Computed values

interstitial H in amorphous Sn-Zn-O with an Sn/Zn atomic ratio of 1/1, 18 sampled sites that can trap electrons, Fermi level at the conduction band minimum by HISS (remark: a learned potential made the glass; not checked against measurements) -> percentage of sites with q = +1 as the lowest-energy charge state 89 %, percentage of sites with q = -1 as the lowest-energy charge state 11 %